Calculated properties

Task: estimate the HSE result for BaIrGaO6 (11-20) [P312, no. 149] (5.2 Å film).
Answer: electron affinity χ 4.77 eV

Task: estimate the HSEsol result for Ba2CdBi2 (1 0 0) [Cmc2_1, no. 36] (5.0 Å film).
Answer: electron affinity χ 1.69 eV

Q: What does r²SCAN give for SrO2 (1 0 0) [Cmcm, no. 63] (7.7 Å film)?
A: The electron affinity χ is 1.36 eV.

Q: What does HISS+SOC give for the (010) surface of Na2PtS2 [Immm] (9.9 Å film)?
A: The electron affinity χ is 4.41 eV.

Task: estimate the SOGGA result for Ba3GeO (1 0 0) [Pnma, no. 62] (7.5 Å film).
Answer: electron affinity χ 1.67 eV

Task: estimate the GGA-PBEsol result for a two-dimensional structure of RhPoBr.
Answer: electron affinity χ 3.98 eV

Q: What does GGA-PBEsol give for Cs2PuO2Cl4 (0 0 1) [C2/m, no. 12] (17.7 Å film)?
A: The electron affinity χ is 5.41 eV.

Q: What does r²SCAN give for Rb2RuCl4Br2 (1 0 0) [I4/mmm, no. 139] (7.1 Å film)?
A: The electron affinity χ is 5.69 eV.

Task: estimate the HSE result for SnGe4 (1 1 0) [I4_1/a, no. 88] (9.8 Å film, hydrogen-capped).
Answer: electron affinity χ 3.23 eV

Q: What does r2SCAN+D3(BJ) give for a two-dimensional structure of ZrTeSe4 [P2/m, no. 10] (2 layers)?
A: The electron affinity χ is 4.70 eV.

Task: estimate the r²SCAN result for a (100) film of GdVO4 (about 7 Å thick, with Se for the outermost O).
Answer: electron affinity χ 4.74 eV

Task: estimate the GGA-PBEsol result for BeCd2SeTe2 (0 1 0) [Imm2, no. 44] (6.4 Å film).
Answer: electron affinity χ 4.12 eV

Q: What does r2SCAN+rVV10 give for a two-dimensional structure of Te2As2S [R-3m, no. 166] (3 layers)?
A: The electron affinity χ is 3.98 eV.

Task: estimate the HISS result for TlAt (0 0 1) [Fm-3m, no. 225] (10.5 Å film).
Answer: electron affinity χ 3.05 eV

Q: What does GGA-PBEsol give for Li2HCl (11-20) [R-3m, no. 166] (11.6 Å film)?
A: The electron affinity χ is 1.77 eV.

Q: What does r²SCAN give for a sheet of ZrSn2S5Se [Cm] (2 layers)?
A: The electron affinity χ is 5.57 eV.

Task: estimate the GGA-PBEsol result for BaThSb2 (11-20) [R-3m, no. 166] (9.2 Å film).
Answer: electron affinity χ 3.18 eV

Task: estimate the mBEEF result for a two-dimensional structure of LiAlP2S6 [C2/c, no. 15] (2 layers).
Answer: electron affinity χ 3.56 eV

Task: estimate the r²SCAN result for Na4TlI5 (0 1 0) [Immm, no. 71] (6.6 Å film).
Answer: electron affinity χ 1.90 eV

Task: estimate the HSE result for Sb substituting for S (next to 2 Te and 1 Zr) in a sheet of ZrTeS4 (1 in 48) (remark: doubtful: the cells may differ in a second way, such as a distortion that only some of them made, so their differences needn't come from the stated change).
Answer: electron affinity χ 5.85 eV

Task: estimate the HSE result for Al2O3 (10-10) [P6_3/mmc, no. 194] (10.5 Å film).
Answer: electron affinity χ 2.94 eV
In experiments on Al2O3 (phase not stated), the electron affinity is 1.35 eV.

Q: What does rVV10 give for a two-dimensional structure of Hf3ZrS2Se6 [Pm, no. 6] (2 layers)?
A: The electron affinity χ is 5.23 eV.

Q: What does r2SCAN+D3(BJ) give for the (010) surface of Li3OsO4 [C2/m] (5.8 Å film) (remark: not the ground state)?
A: The electron affinity χ is 4.17 eV.

Q: What does HISS+SOC give for a thin film exposing the (010) face of CaInBr3 (about 14 Å thick)?
A: The electron affinity χ is 2.77 eV.

Q: What does TASK give for a two-dimensional structure of Zr4S7Se [Cm, no. 8] (1 layer)?
A: The electron affinity χ is 4.94 eV.

Task: estimate the HSE result for Ga3BN2P2 (11-20) [P3m1, no. 156] (6.7 Å film).
Answer: electron affinity χ 3.64 eV

Q: What does r²SCAN give for a thin film exposing the (100) face of KLiS (about 13 Å thick, with Cs for the outermost K)?
A: The electron affinity χ is 0.69 eV.

Q: What does HISS give for a sheet of CoFCl?
A: The electron affinity χ is 3.67 eV.

Task: estimate the HSE result for a two-dimensional structure of SrInBF6 [P1, no. 1] (2 layers) (remark: doubtful).
Answer: electron affinity χ 4.87 eV

Q: What does r²SCAN give for Cs2Rb2HgBi2 (11-20) [R-3m, no. 166] (9.5 Å film)?
A: The electron affinity χ is 2.24 eV.

Task: estimate the HSE result for Sr2Zr3O8 (1 1 0) [C2/m, no. 12] (5.6 Å film).
Answer: electron affinity χ 1.57 eV

Q: What does HSEsol give for MgGa2GeO6 (1 1 0) [C2/c, no. 15] (12.9 Å film)?
A: The electron affinity χ is 4.51 eV.